Relaxed structures from a DFT study of these cases:
- an inhibitor layer of butanethiol (bound by BuSH → C4H9S* + ½ H2) on bare Ta(110)
- a full inhibitor layer of butanethiol (bound by BuSH → C4H9S* + ½ H2) on bare Ta(110)

They can include metastable forms and reference structures, such as a clean host or a free molecule. Learned potentials proposed many of the starting structures, and made any amorphous part.

A slab (C24H54S6Ta64), relaxed in r2SCAN+rVV10 with the first 32 atoms held:
148
Lattice="11.4097 0 0 -3.8032 10.7572 0 0 0 27.5" pbc="T T F"
Ta 0.951 1.345 6
Ta 3.803 1.345 6
Ta 6.656 1.345 6
Ta 9.508 1.345 6
Ta 0 4.034 6
Ta 2.852 4.034 6
Ta 5.705 4.034 6
Ta 8.557 4.034 6
Ta -0.951 6.723 6
Ta 1.902 6.723 6
Ta 4.754 6.723 6
Ta 7.606 6.723 6
Ta -1.902 9.412 6
Ta 0.951 9.412 6
Ta 3.803 9.412 6
Ta 6.656 9.412 6
Ta 0 0 8.329
Ta 2.852 0 8.329
Ta 5.705 0 8.329
Ta 8.557 0 8.329
Ta -0.951 2.689 8.329
Ta 1.902 2.689 8.329
Ta 4.754 2.689 8.329
Ta 7.606 2.689 8.329
Ta -1.902 5.379 8.329
Ta 0.951 5.379 8.329
Ta 3.803 5.379 8.329
Ta 6.656 5.379 8.329
Ta -2.852 8.068 8.329
Ta 0 8.068 8.329
Ta 2.852 8.068 8.329
Ta 5.705 8.068 8.329
Ta 3.785 1.314 10.599
Ta 6.66 1.392 10.596
Ta 9.492 1.352 10.647
Ta 0.011 4.031 10.627
Ta 2.872 4.03 10.642
Ta -0.983 6.685 10.583
Ta 7.593 6.74 10.604
Ta 1.904 6.755 10.588
Ta 0.927 9.42 10.635
Ta 3.774 9.396 10.633
Ta 6.656 9.436 10.612
Ta 0.93 1.355 10.663
Ta 8.559 4.043 10.694
Ta 5.709 4.06 10.664
Ta 4.763 6.711 10.675
Ta -1.903 9.419 10.697
Ta 5.775 0.12 12.85
Ta 1.058 5.486 12.846
Ta 4.604 2.589 12.895
Ta 1.856 2.717 12.922
Ta -0.157 7.922 12.852
Ta 5.717 8.156 12.907
Ta 4.7 10.727 12.894
Ta 11.367 0.028 12.95
Ta 10.427 2.662 13.029
Ta 3.814 5.339 13.013
Ta -1.865 5.395 12.963
Ta 6.793 5.522 12.979
Ta 8.476 8 13.016
Ta 2.712 8.073 13.019
Ta 2.91 0.086 13.051
Ta 7.509 2.712 13.08
S 0.951 9.357 14.44
S 5.717 3.96 14.547
S 0.301 4.028 14.597
S 4.306 7.171 14.609
S 8.997 1.558 14.68
S -2.428 9.728 14.716
H 2.176 3.95 16.003
H 11.198 0.04 16.159
C 5.176 3.845 16.326
C 1.113 4.001 16.259
C 1.013 9.18 16.273
H 4.848 2.809 16.436
H 4.289 4.481 16.35
C 4.468 7.163 16.432
H 1.745 8.388 16.45
C -3.13 10.191 16.372
H 6.14 0.071 16.54
C 8.776 1.514 16.512
H 1.015 6.12 16.453
H 2.089 1.014 16.614
H 7.692 1.469 16.645
H 5.309 6.499 16.629
H 0.025 8.811 16.565
H 5.602 8.967 16.558
H 4.452 0.482 16.723
H 0.836 3.074 16.764
H 8.971 3.631 16.81
H 3.55 6.71 16.82
H 7.965 9.251 16.833
H 9.205 0.571 16.857
H 3.89 9.197 16.852
H -0.956 2.73 16.985
H 6.771 5.111 17.046
C 4.729 8.52 17.046
C 1.39 10.47 16.961
C 0.787 5.238 17.065
C 1.676 0.191 17.213
C 9.389 2.703 17.215
H -0.288 5.279 17.27
C 6.182 4.249 17.385
H 6.894 3.438 17.539
H -1.288 10.292 17.462
H 2.649 5.288 18.137
H 0.221 1.388 18.243
C 1.579 5.284 18.368
C 1.067 0.742 18.498
H 4.804 5.43 18.529
C 4.97 8.37 18.547
C 1.515 10.297 18.471
H 2.552 2.3 18.74
C 9.197 2.638 18.729
C 5.476 4.584 18.7
H 1.397 7.42 18.669
H 5.814 7.688 18.701
H 2.274 9.537 18.687
H 6.631 1.224 18.788
H 6.131 10.171 18.81
H 1.411 4.366 18.939
H 0.575 9.904 18.874
H 4.925 1.604 18.976
H 8.13 2.591 18.961
H 4.832 3.748 18.993
H 4.101 7.883 19.007
H 9.624 1.707 19.111
H 9.429 4.766 19.071
H 4.415 10.382 19.136
H -3.149 10.676 19.092
C 5.681 0.842 19.166
C 1.225 6.493 19.221
C 5.252 9.691 19.243
C 2.074 1.517 19.335
H -0.507 3.831 19.315
C 9.821 3.821 19.453
H 0.17 6.474 19.505
H 7.109 5.728 19.552
H 2.861 0.858 19.708
C 6.425 4.925 19.84
H 7.031 4.065 20.128
H 1.82 6.532 20.136
H 5.776 0.719 20.247
H 1.602 1.993 20.198
H 5.438 9.553 20.311
H 9.621 3.785 20.526
H 5.876 5.256 20.724
